Calculated properties

Cs2Au2Zn2TeSe3 (Cm)
functional: PET-MAD-S 1.6 (machine-learned potential)
bulk modulus K: 20 GPa

LaPdNiZn (R3m)
functional: SevenNet-l3i5 (machine-learned potential)
bulk modulus K: 98 GPa

Ti2NbGe3 (P-6m2)
functional: MACE-MPA-0 (machine-learned potential)
bulk modulus K: 135 GPa

BaPbF6 (R-3)
functional: PET-MAD-S 1.6 (machine-learned potential)
bulk modulus K: 42 GPa